Simulation summary

| Crystal | Symmetry | Case | Method | Remark | Result |
|---|---|---|---|---|---|
| ScW₇Mo₂₄(211) surface | Fm3̄m, no. 225 | - | r2SCAN | - | surface formation energy 3.21 J/m2 |
| SrPbCl2F2 | P4mm | (100) surface | r2SCAN | a learned potential puts a cut that couldn't be used 0.24 J/m² lower | semilocal ionisation potential IP = E_vac − E_V 7.29 eV; semilocal EA 2.71 eV |
| ZrTa₅C₅ | Cm, no. 8 | - | r2SCAN | - | calculated energy band gap 0.00 eV |
| Cd₂SiS₄ | I4̄, no. 82 | - | G0W0 with spin-orbit coupling | - | calculated energy band gap 3.52 eV |